Q: What does DFT-r2SCAN give for tetragonal Au3Cd [I4/mmm]?
A: The absorption cross section per unit volume of a small sphere in water from 400 to 700 nm is 27 μm²/μm³ and the absorption cross section per unit volume of a small sphere in water from 700 to 1350 nm is 0.98 μm²/μm³.